DFT results

[r2SCAN+rVV10] (001)-oriented polar orthorhombic Hf0.5Zr0.5O2 (space group Pca2_1) between short-circuited (110)-oriented tungsten electrodes, 8 cation planes thick, ordered alloy, bcc W strained to fit the film, abrupt single-domain model, polarization counted from cubic fluorite, polarized from bottom to top, with one added O atom in the top electrode, one per 79 Å², neutral cell, planes counted from the interface that the polarization points away from (remark: not checked against measurements): mean cation Bader charge in cation plane 7 = 2.66 e, mean cation Bader charge in cation plane 8 = 2.28 e
[r2SCAN+rVV10] shorted capacitor of polar (Pca21) Hf0.5Zr0.5O2 (001) on Ti-ended TiN(111) and under Pd(111), 8 cation planes thick, ordered alloy, rock-salt TiN and fcc Pd strained to fit the film, abrupt single-domain model, polarization counted from cubic fluorite, polarized away from the top interface, planes counted from the interface that the polarization points away from (remark: not checked against measurements; the top electrode is strained by up to 5.4%; the film became distorted at an interface): mean cation Bader charge in cation plane 7 = 2.55 e, mean cation Bader charge in cation plane 8 = 2.00 e